Calculated properties

Ti$_{2}$Fe$_{2}$Li$_{4}$O$_{9}$ (space group Cmmm) (compare: mixture) was studied in RPBE, where its volume calculated with the RPBE functional equals 10.50 Å3/atom, its ΔE$_{f}$ (RPBE) equals -2.054 eV atom⁻¹ and its maximum local magnetic moment (RPBE) equals 3.59 Bohr magnetons.